hydroxylated (-111) face of monoclinic-phase ZrO2 bearing 4.5 bridging OH groups per square nanometer, C atom (bonded to 3 H and Al; C-Al 1.99 Å) of intact adsorbed AlMe2Cl, coverage 0.75 per nm² | r2SCAN+rVV10 (remark: partly dissociated, with a bond stretched by over 18%; a bond of the surface opens) | smallest bond length d(C–H) 1.09 Å | length of the longest carbon–hydrogen bond 1.10 Å | vertical distance above the highest heavy atom of the adsorbate-free surface 1.7 Å
bare Cu(111), C atom (bonded to 3 H and C; one of 2 alike) of intact adsorbed AlMe2(OiPr), coverage 0.67 per nm² | r2SCAN+rVV10 | smallest bond length d(C–H) 1.09 Å | length of the longest carbon–hydrogen bond 1.10 Å | C-C bond distance 1.51 Å | vertical distance above the highest heavy atom of the adsorbate-free surface 3.2 Å
HfO2(-111) (monoclinic, clean surface), C atom (in C9H17N2Zr; bonded to 3 H and N; 1.7 Å above the adsorbate-free surface's top heavy atom; one of 3 alike) of the adsorbed product of the step ZrCp(NMe2)3 → Zr(C5H5)(NMe2)2* + NMe2*, coverage 0.76 per nm² | r2SCAN+rVV10 (remark: the product may have lower forms) | smallest bond length d(C–H) 1.09 Å | length of the longest carbon–hydrogen bond 1.10 Å | carbon–nitrogen bond length 1.47 Å
adsorbate-free Ru (0001) facet, C atom (bonded to 2 H and 2 C, and to Ru of the surface) of intact adsorbed CpH, coverage 0.99 per nm² | r2SCAN+rVV10 | smallest bond length d(C–H) 1.10 Å | length of the longest carbon–hydrogen bond 1.14 Å | C-C bond distance 1.52 Å | adsorbate–surface C–Ru bond length 2.60 Å | vertical distance above the highest heavy atom of the adsorbate-free surface 2.5 Å